Within MEAM (force field), MnFe4Co2 (Fmm2) ((001) in-plane biaxial strain of +0.8%) is found to have a strain energy Es of 1.523 meV atom⁻¹ and an average in-plane stress (σxx + σyy)/2 (tensile > 0) of 2.586 GPa.
Within PET-OMat-S (machine-learned potential), Cd4SiS6 (Cc) (+4.5% [010]/[001] shear strain) is found to have a strain energy Es of 2.868 meV atom⁻¹ and a τ of 0.827 GPa.
Zn5Se2Te3 (R3m) ((0001) in-plane biaxial strain of -2.4%) was studied in PBEsol, where its strain energy Es equals 11.15 meV atom⁻¹ and its average in-plane stress (σxx + σyy)/2 (tensile > 0) equals -2.882 GPa.
Within BLYP, cubic silver oxide ((001) in-plane biaxial strain of -1.5%) is found to have a strain energy Es of 0.206 meV atom⁻¹ and an average in-plane stress (σxx + σyy)/2 (tensile > 0) of -0.096 GPa.
HgZnSSe (P3m1) ((11-20) in-plane biaxial strain of +1%, no out-of-plane cell relaxation) was studied in PBEsol, where its strain energy Es equals 1.860 meV atom⁻¹ and its average in-plane stress (σxx + σyy)/2 (tensile > 0) equals 1.355 GPa.
GeSi4 (Cm) ((100) in-plane biaxial strain of +0.5%) was studied in PET-OMat-S (machine-learned potential), where its strain energy Es equals 0.575 meV atom⁻¹ and its average in-plane stress (σxx + σyy)/2 (tensile > 0) equals 0.891 GPa.
Within PBEsol, zirconium silicate (F-43m) ((110) in-plane biaxial strain of -1%) is found to have a strain energy Es of 1.545 meV atom⁻¹ and an average in-plane stress (σxx + σyy)/2 (tensile > 0) of -1.033 GPa.
In3GaN4 (Pm) ((001) in-plane biaxial strain of -1.5%) was studied in LDA, where its strain energy Es equals 5.627 meV atom⁻¹ and its average in-plane stress (σxx + σyy)/2 (tensile > 0) equals -3.969 GPa.
Within PBE, HfTiSi4 (Amm2) ((010) in-plane biaxial strain of -1.5%, no out-of-plane cell relaxation) (remark: doubtful) is found to have a strain energy Es of 7.041 meV atom⁻¹.
SnSiO4 (Cmmm) ((001) in-plane biaxial strain of +3%, no out-of-plane cell relaxation) was studied in PBEsol, where its strain energy Es equals 25.21 meV atom⁻¹ and its average in-plane stress (σxx + σyy)/2 (tensile > 0) equals 12.87 GPa.
Ga2AlPAs2 (I-4m2) (uniaxial strain ε = +0.75% along [100]) was studied in GFN1-xTB (tight binding), where its strain energy Es equals 0.338 meV atom⁻¹ and its σ (uniaxial, tension positive) equals 0.621 GPa.
Fe3Au3O8 (R32) ((0001) in-plane biaxial strain of -3%, no out-of-plane cell relaxation) was studied in PBE (remark: doubtful), where its strain energy Es equals 23.85 meV atom⁻¹.
Within PET-OMat-S (machine-learned potential), WMoN2 (Pmma) (+2.4% biaxial strain in the (010) plane) is found to have a strain energy Es of 25.27 meV atom⁻¹ and an average in-plane stress (σxx + σyy)/2 (tensile > 0) of 16.07 GPa.
Eu2STe (P4/mmm) (uniaxial strain ε = +1% along [001]) was studied in MACE-MPA-0 (machine-learned potential), where its strain energy Es equals 0.906 meV atom⁻¹ and its σ (uniaxial, tension positive) equals 0.933 GPa.
Sr2TiRuO6 (P4/mmm) ((001) in-plane biaxial strain of +3%) was studied in PET-OMat-S (machine-learned potential), where its strain energy Es equals 20.18 meV atom⁻¹ and its average in-plane stress (σxx + σyy)/2 (tensile > 0) equals 8.271 GPa.
Ta3VO10 (Pm) (-0.75% biaxial strain in the (100) plane) was studied in PET-MAD-S 1.6 (machine-learned potential), where its strain energy Es equals 1.979 meV atom⁻¹ and its average in-plane stress (σxx + σyy)/2 (tensile > 0) equals -3.114 GPa.